DFT results

Q: What does PBEsol on HSE06 geometries give for the Be_{Si}-Al_{Si} complex in 4H-carborundum (space group P6₃mc) (4H polytype, charge -1, spin 1, on the hexagonal site of Si and the hexagonal site of Si, about C1 symmetry, nucleus: Si with 4 C at 1.84 to 1.90 Å, 1.87 Å from the atom with the most spin) (remark: the ground state is unsure)?
A: The net spin on the atom (in its Voronoi cell) is 0.010 electrons.

Task: estimate the r2SCAN on HSE06 geometries result for the Zr_{Hf}-Ti_{Hf} complex in baddeleyite-type hafnium(IV) oxide (charge -1, spin 1/2, about C1 symmetry, nucleus: Hf with 7 O at 2.05 to 2.25 Å, 3.41 Å from the atom with the most spin).
Answer: net spin on the atom (in its Voronoi cell) 0.004 electrons

Task: estimate the HSE result for As on Ga's site next to Sn on Ga's site in zinc-blende GaAs (space group F-43m) (charge 0, spin 1/2, about Cs symmetry, nucleus: Sn with 4 As at 2.57 to 2.61 Å, part of the defect, 4.87 Å from the atom with the most spin).
Answer: net spin on the atom (in its Voronoi cell) 0.005 electrons, net p spin on the atom (in its PAW sphere) 0.001 electrons and net d spin on the atom (in its PAW sphere) 0.001 electrons

Task: estimate the HSE result for Mg on Ga's site next to Zn on Ga's site in zinc-blende GaP (space group F-43m) (charge -1, spin 1/2, about Cs symmetry, nucleus: P with 4 Ga at 2.36 to 2.37 Å, 7.54 Å from the atom with the most spin) (remark: probably depends on the cell's size).
Answer: net spin on the atom (in its Voronoi cell) 0.030 electrons, net s spin on the atom (in its PAW sphere) 0.001 electrons and net p spin on the atom (in its PAW sphere) 0.020 electrons

Q: What does PBEsol on HSE06 geometries give for the Ag_{Hf} defect in hafnium zirconate (HfZrO₄) (space group Pc) (polar orthorhombic phase, Hf and Zr in alternate (001) planes, charge +1, spin 1, about C1 symmetry, nucleus: Hf with 7 O at 2.03 to 2.24 Å, 2.24 Å from the atom with the most spin) (remark: a lower, rearranged state exists)?
A: The net spin on the atom (in its Voronoi cell) is -0.005 electrons.

Task: estimate the HSE result for the In_{Sn}-Al_{Sn} complex in rutile tin(IV) oxide (charge -1, spin 1/2, about Cs symmetry, nucleus: Sn with 6 O at 2.02 to 2.11 Å, 3.72 Å from the atom with the most spin).
Answer: net spin on the atom (in its Voronoi cell) 0.000 electrons

Q: What does HSE give for the Nb_{Zr}-N_{O} complex in baddeleyite (zirconium(IV) oxide) (charge +1, spin 1/2, on the O site with 3 Zr at a mean 2.09 Å, about C1 symmetry, nucleus: Nb with 6 O at 1.91 to 2.23 Å and 1 N at 2.02 Å, part of the defect, 2.02 Å from the atom with the most spin) (remark: this charge is never the stable one)?
A: The net spin on the atom (in its Voronoi cell) is -0.023 electrons, the net s spin on the atom (in its PAW sphere) is -0.002 electrons, the net p spin on the atom (in its PAW sphere) is -0.001 electrons and the net d spin on the atom (in its PAW sphere) is -0.028 electrons.

Task: estimate the HSE result for the Oᵢ-Te_{Si} complex in elemental silicon (Si) (charge +1, spin 1/2, about Cs symmetry, nucleus: Si with 4 Si at 2.35 to 2.36 Å, 5.75 Å from the atom with the most spin, mean of 2 alike, the higher in isotropic coupling's size of 2 such) (remark: probably depends on the cell's size).
Answer: net spin on the atom (in its Voronoi cell) 0.006 electrons, net s spin on the atom (in its PAW sphere) 0.002 electrons and net p spin on the atom (in its PAW sphere) 0.001 electrons